Simulation summary

Crystal & Space group & Case & Theory & Remark & Result & lab value \\
\hline
rhombohedral K4AgCl5 & R-3m & - & HSE & - & calculated band-gap energy 4.45 eV & - \\
modified-fluorite RuO2 & - & - & HSE & - & mean density of states in a window of roughly ±0.4 eV centred on EF 0.287 states/eV per atom & - \\
Fe2As2O7 & C2/m & on the lattice of Fe2P2O7 & r²SCAN & - & calculated band-gap energy 0.23 eV & - \\
trigonal MnAl2Pd9 & P-3m1 & - & PBEsol+DMFT & - & long-time d-shell moment in the paramagnet (maximum over sites) 4.138 Bohr magnetons; highest instantaneous on-site magnetic moment of the d electrons 4.220 Bohr magnetons & - \\
orthorhombic ordered Ba0.5Sr0.5PtGe3 & Amm2 & - & HSE & - & mean density of states in a window of roughly ±0.4 eV centred on EF 0.284 states/eV per atom; VRH shear modulus G 44.30 GPa; Hill Young's modulus EH 113.6 GPa; maximum phonon frequency at Γ (simulation cell) 238.2 cm-1; polycrystalline Poisson's ratio ν (Hill average) 0.282; polycrystalline longitudinal sound velocity 4.194 km/s & - \\
tetragonal WNi3Ga2 & P4/mmm & - & PET-OMat-S (machine-learned potential) & - & mean atomic volume 12.7 Å^3/atom & - \\
Zr2NbMoC3 & R3m & on the lattice of Ta2NbMoC3 & GGA-PBEsol & - & mean density of states in a window of roughly ±0.2 eV centred on EF 0.427 states/eV per atom & - \\
Ca8CdPd3 & P422 & - & GGA-PBEsol & - & lowest zone-center optical phonon frequency (negative if imaginary) 25.08 cm-1 & - \\
hexagonal YRuAl & P-62m & - & GGA-PBEsol & - & elastic constant C33 157.4 GPa; elastic constant C44 57.41 GPa; polycrystalline Poisson's ratio ν (Hill average) 0.344; polycrystalline longitudinal sound velocity 5.175 km/s; isotropic aggregate VS 2.526 km/s; Debye temperature from elastic constants 319.9 K & - \\
tetragonal Hf4ZrCu & P4/mmm & - & HSE & - & calculated band-gap energy 0.00 eV & - \\
rhombohedral Y2O3 & R-3c & - & BLYP & doubtful: it includes the strain energy of another functional's geometry & formation energy -3.76 eV/atom & Y2O3 (Ia-3): formation enthalpy = -1906.7 kJ/mol \\
Fe3O4 & Fd-3m & - & GGA-PBEsol & doubtful: the run may have ended in a false, metastable or unconverged electronic or spin state & formation energy -1.21 eV/atom & formation enthalpy = -1117 kJ/mol, or -1.654 eV/atom (cubic, 293 K) \\
monoclinic SbGa3NAs3 & Pm & - & r²SCAN & without LO-TO splitting & top zone-centre optical mode 570 cm-1 & - \\
trigonal GeSi2 & P3m1 & +1.2% uniaxial strain parallel to [0001] & GFN1-xTB (tight binding) & - & mean atomic volume 22.9 Å^3/atom & - \\
orthorhombic CsRbCaClI3 & Imm2 & - & LDA & - & calculated band-gap energy 3.91 eV & - \\
hexagonal BaCdOTe & P6_3mc & - & r²SCAN & - & mean atomic volume 28.5 Å^3/atom & - \\
triclinic CaTlSbBr3Cl3 & P1 & - & WC & - & calculated band-gap energy 2.82 eV & - \\
rhombohedral GaAlB3N5 & R3m & - & HSEsol & - & calculated minimum vertical band gap 4.868 eV; directional harmonic mean hole mass ⟨1/mh*⟩⁻¹ 0.916 m0; VRH shear modulus G 179.7 GPa; Hill Young's modulus EH 447.5 GPa; elastic constant C11 533.7 GPa; elastic constant C12 176.6 GPa & - \\
rhombohedral ordered Hg0.5Zn0.5S0.5Se0.5 & R3m & - & PET-OMAD-S (machine-learned potential) & - & formation energy -0.42 eV/atom & - \\
LaPdSb & F-43m & - & r²SCAN & without LO-TO splitting & top zone-centre optical mode 143 cm-1 & - \\
Ag5Cu & P4/mmm & - & PET-OMAD-S (machine-learned potential) & - & lowest zone-center optical phonon frequency (negative if imaginary) 63.98 cm-1 & - \\
KNbO3 & P4mm & - & r²SCAN & - & calculated band-gap energy 2.00 eV & - \\
MgLaCu2P2 & P-3m1 & - & HSE & without LO-TO splitting & top zone-centre optical mode 302 cm-1 & - \\
orthorhombic La2CuZnSi2 & Amm2 & - & HSEsol & - & calculated band-gap energy 0.00 eV & - \\